According to HSE06, F interstitial in an amorphous In-Zn mixed oxide (In:Zn = 1:2 by moles of metal) (fluoride site at q = -1, F–Zn bond lengths 2.02, 2.13 and 2.48 Å, EF at the CBM, referenced to ½F₂) (remark: a learned potential made the glass; not checked against measurements; one site in one model) has a ΔEf (charge -1) of -2.98 eV. According to DD-PBE0, one added water molecule (whole or as two hydroxyls) in amorphous InGaZnO4 (cooled at 3 K/ps) (at a site beside a void where it rests at charge 0 as two hydroxyls, with O bonded to Ga at 1.90 Å, In at 2.29 Å, and O bonded to Ga at 1.99 Å, Ga at 2.05 Å, Zn at 2.21 Å, Fermi level at the conduction band minimum, against water vapour) (remark: a learned potential made the glass; not checked against measurements, and a related check on crystals missed; without dispersion; one site in one model) has a ΔEf (charge 0) of -0.85 eV. At the r²SCAN+rVV10//rev-vdW-DF2 level, atomic H adsorbed on Mo(321) precovered with 5.4 C per nm² (1.11 nm² cell) (remark: the same calculation in rev-vdW-DF2 missed its lab check on clean surfaces; the surface itself rearranges; the layer rearranges into a lower form than its reference; the layer has a lower arrangement that the search missed) shows a ΔE_form, H₂(g) reference of -1.18 eV and a ΔE_ads relative to the clean surface (positive = weaker adsorption) of -0.29 eV. According to HISS, nitrogen incorporated in place of oxygen in an amorphous Ga-Zn-O network (Ga-to-Zn ratio of 5 to 1) (for EF at the conduction band minimum and ½N₂ and ½O₂ reservoirs, at the oxygen site formerly bound to gallium at 1.83, 1.86 and 1.93 Å) (remark: a learned potential made the glass; not checked against measurements, and a related check on crystals missed; one site in one model; includes a lasting rearrangement of the glass) has a ΔEf (charge -1) of 2.79 eV. According to r²SCAN+rVV10//rev-vdW-DF2, NH₂(ad) on a Ru(0001) slab preloaded with 2.5 acac ligands per nm² (1.59 nm² cell, acac: acetylacetonate) (remark: the same calculation in rev-vdW-DF2 missed its lab check on clean surfaces) has an E_form using NH₃ gas and H₂ gas as references of -0.88 eV. At the HSE06 (relaxed in HSE06) level, fluorine incorporated in place of oxygen in an amorphous In-Zn-O network (In-to-Zn ratio of 1 to 3) (O site with initial bond lengths O–Zn 1.95, 1.99, 2.04 Å and O–In 2.08 Å, Fermi level at the CBM, chemical potentials from ½F₂ and ½O₂) (remark: a learned potential made the glass; not checked against measurements; one site in one model; may include the glass's own relaxation; the ion has left its site, so it's more like an interstitial near a neutral vacancy) shows a ΔEf (charge -1) of 0.31 eV. According to r²SCAN+rVV10//rev-vdW-DF2, Ni(CH₃CH(CH₃)NCHCHNC(CH₃)CH₃)* on Al/Ni-terminated NiAl(110) (remark: the same calculation in rev-vdW-DF2 missed its lab check) has an E_f (vs. Ni(s), CH₄(g), NH₃(g), H₂(g)) of 8.37 eV. According to r2SCAN, a near-interfacial silicon vacancy in a SiO₂/Si₀.₇₅Ge₀.₂₅ heterostructure ((001) orientation, Si₀.₇₅Ge₀.₂₅ strained in plane to match silicon) (2.0 Å into the Si0.75Ge0.25 from interface 2, at a site bonded to 4 Si, Fermi level at the VBM of Si0.75Ge0.25, against Si) (remark: one site in one model; a nearby site is lower; a lower state of another sort isn't counted; includes a wider rearrangement of the stack; the carrier is trapped on other atoms nearby; not converged with the cell's size; not checked against measurements) has a ΔEf, charge state +1 of 3.72 eV. According to HSE06 (relaxed in HSE06), an O vacancy in amorphous In2O3 (mean over sites, Fermi level at the conduction band minimum, against ½O2) (remark: a learned potential made the glass; not checked against measurements) has a ΔEf (charge +2) of 1.94 eV. At the optB88-vdW//rev-vdW-DF2 level, CCHC adsorbed on Al-terminated Al3Ta(110) (remark: the same calculation in rev-vdW-DF2 missed its lab check) shows an E_form using CH₄ gas and H₂ gas as references of 4.29 eV. According to optB88-vdW//rev-vdW-DF2, Ni(iPr-amd) adsorbed on Si-terminated NiSi2(111) (iPr-amd: N,N'-diisopropylacetamidinate) (remark: the same calculation in rev-vdW-DF2 missed its lab check) has an E_f (vs. Ni(s), CH₄(g), NH₃(g), H₂(g)) of 4.43 eV. According to HSE06, vacant O site near the boundary between non-crystalline HfO₂ and non-crystalline In₃GaZn₂O₈ (z = 2.9 Å into a-In₃GaZn₂O₈ (z = 0 at interface 1), bonding neighbors: 2 Ga, 2 In, EF = 0 at the a-In₃GaZn₂O₈ VBM, O₂ molecules as chemical potential reference) (remark: one site in one model; includes a wider rearrangement of the stack; not converged with the cell's size; a lower structure may be missing; not checked against measurements) has a ΔEf, charge state +2 of -1.66 eV.